{"formula": "V4Mn2Zn3C3", "sg": "C2/c", "xc": "DFT-r2SCAN", "site-projected magnetic moment of Mn [μB]": 2.69}
{"formula": "Zr6CuGa2", "sg": "P-62m", "xc": "DFT-r2SCAN", "unscreened Drude plasma energy [eV]": 3.99, "minimum unscreened ħω_p over polarizations [eV]": 2.46, "lowest plasmon energy ħω_pl [eV]": 15.88, "plasmonic quality factor −ε_1/ε_2 at 633 nm": 0.03, "solar-weighted absorptance of an optically thick sample [%]": 42, "visible transmittance T_vis at a film thickness of 10 nm [%]": 23}
{"formula": "LaCuOTe", "sg": "P4/nmm", "xc": "DFT-r2SCAN", "cell volume per atom [Å³/atom]": 20.5}
{"formula": "Y4Ni3Pt", "sg": "Pmm2", "xc": "DFT-r2SCAN", "unscreened Drude plasma energy [eV]": 4.04, "minimum unscreened ħω_p over polarizations [eV]": 2.62, "lowest plasmon energy ħω_pl [eV]": 12.98, "plasmonic quality factor −ε_1/ε_2 at 633 nm": 0.21, "solar-weighted absorptance of an optically thick sample [%]": 40, "visible transmittance T_vis at a film thickness of 10 nm [%]": 25}
{"formula": "Sr2ZnGa4Ge3", "sg": "P-4m2", "xc": "DFT-r2SCAN", "reflectivity (450 nm) [%]": 60, "reflectivity (550 nm) [%]": 63, "reflectivity (633 nm) [%]": 61, "reflectivity (650 nm) [%]": 61}
{"formula": "Rb3BP2", "sg": "C2/c", "xc": "r²SCAN+rVV10", "m_e* along [10−1] [m0]": 0.44, "m_e* along [101] [m0]": 0.69, "electron effective mass m_e* along the b direction [m0]": 1.0}
{"formula": "Sc(OH)2Cl", "sg": "P2_1/m", "xc": "r²SCAN+rVV10", "number of electrons in occupied 3p states per Cl atom": 5.5, "centre of gravity of the occupied Cl 3p states with respect to the top of the valence band [eV]": -1.55}
{"formula": "RbTcF8", "sg": "P4/nmm", "xc": "r²SCAN shifted to the HSE06 gap", "theoretical E_onset − E_g [eV]": 0.40, "direct optical absorption onset E_onset at 10 μm⁻¹ [eV]": 3.61, "α_direct at λ = 589 nm [per μm]": 0.00, "η_max of an ideal 0.5 μm thick solar cell (direct transitions only) [%]": 4.7}
{"formula": "Na2LiI3", "sg": "Immm", "xc": "r²SCAN+rVV10", "electron effective mass m_e* along the b direction [m0]": 0.29, "effective electron mass in the c direction [m0]": 0.29, "m_e* along a [m0]": 0.30}
{"formula": "K2MnCr2Te6", "sg": "C2/m", "xc": "r²SCAN+rVV10", "theoretical band gap in the semiconducting spin channel [eV]": 1.01}
{"formula": "Na2CaTeS4", "sg": "Imma", "xc": "DFT-r2SCAN", "m_e* along a [m0]": 0.17, "effective electron mass in the c direction [m0]": 0.66, "electron effective mass m_e* along the b direction [m0]": 0.68}
{"formula": "Ti6SnBi2", "sg": "P-62m", "xc": "DFT-r2SCAN", "main component V_zz of the EFG tensor at Sn [×10²¹ V/m²]": -10.2, "EFG asymmetry parameter η at the Sn site": 0.00, "main component V_zz of the EFG tensor at Bi [×10²¹ V/m²]": 14.5, "EFG asymmetry parameter η at the Bi site": 0.00, "size of the Bi NMR quadrupolar coupling C_Q [MHz]": 148, "highest nuclear quadrupole resonance frequency of bismuth [MHz]": 24.7}